DFT results

Formula	Symmetry	Method	Calculated energy band gap [eV]	experiment
Cs1 Nb2 O6 Rb1	R3m, No. 160	hybrid DFT (HSE06)	4.36	-
AgInS2	R-3m	hybrid DFT (HSE06)	1.04	AgInS2 (chalcopyrite, I-42d): band gap 1.9 eV (direct, at unspecified low temperature, electroreflectance)
Al2 Ni1 Zn1	P4/mmm, No. 123	DFT (r2SCAN)	0.00	-
Ca2 Cd1 Li6 O6	R-3, No. 148	hybrid DFT (HSE06)	5.07	-
Ge3 Rh5 Sc1	P6₃/m, No. 176	DFT (r2SCAN)	0.00	-
I1 O7 Sb5	P-62c, No. 190	hybrid DFT (HSE06)	3.47	I1 O7 Sb5 (2MC, P21/c): optical gap 3.3 eV (single crystal, 298 K, optical absorption edge)
Ag1 I2 Na1	Pmn2₁, No. 31	DD-RSH-CAM with spin-orbit coupling	4.60	-
Li2 O6 Sb1 Ta1	P2/c, No. 13	hybrid DFT (HSE06)	5.06	-